r²SCAN with a full core hole predicts that an O atom (neighbours Zn at 1.93 Å (which has 4 O), Zn at 1.97 Å (5 O), Zn at 2.03 Å (4 O), Zn at 2.03 Å (5 O)) in InGaZnO4 quenched into the amorphous state at 270 K ps⁻¹ (quenched structure 3 without defects, reorganized into a lower-energy form, spectrum broadened by 1 eV, energy scale aligned using the measured ZnO peak) (remark: not checked against measurements; a learned potential made the glass) has a peak cross-section of the O K-edge absorption (1st of 2 peaks) of 1.66 Mb and a peak cross-section of the O K-edge absorption (2nd of 2 peaks) of 0.41 Mb.